DFT results

When scheelite ZrGeO4 is calculated with SCAN, the bulk modulus is 229 GPa. Experimentally, it has a bulk modulus of 238 GPa.

When bcc Fe (space group Im-3m) is calculated with r2SCANh, the bulk modulus is 176 GPa. When it is measured, the bulk modulus is 165 GPa.